DFT results

optB88-vdW predicts that rhombohedral arsenic triiodide (space group R3̄, rhombohedral) (remark: it relaxed far from the starting structure) has a formation energy of -0.2 eV per atom. In the lab, it shows a formation enthalpy of -13.6 kcal/mol (298 K).

vdW-DF2 gives orthorhombic ZnHoCsTe₃ (space group Cmcm, orthorhombic) a formation energy of -1.1 eV per atom.

revTPSS gives distorted-rutile niobium dioxide (space group I4₁/a, tetragonal) a formation energy of -2.5 eV per atom. When it is measured, the formation enthalpy is -799.3 kJ/mol (298 K).

BLYP predicts that rhombohedral LaAlO3 (space group R-3c) has a formation energy of -3.4 eV per atom. Experiment gives LaAlO3 (R-3c) a formation enthalpy of -1801.6 kJ/mol, or -3.7345 eV/atom (perovskite, 298 K).

DFT-PBE predicts that ilmenite nickel(II) titanate (space group R3̄, rhombohedral) has a formation energy of -2.1 eV per atom. Experimentally, it has a formation enthalpy of -1202.4 kJ/mol (298 K).

r2SCANh predicts that monoclinic AsSeI (space group P2₁/c, monoclinic) has a formation energy of -0.2 eV per atom.

B3LYP predicts that hexagonal AlNiY (space group P6̄2m, hexagonal) has a formation energy of -0.7 eV per atom.

DFT-PBE predicts that pyrite iron(II) disulfide has a formation energy of -0.5 eV per atom. In experiments on FeS2 (Pa-3), the formation enthalpy is -42.6 kcal/mol, or -0.616 eV/atom (pyrite, 298 K).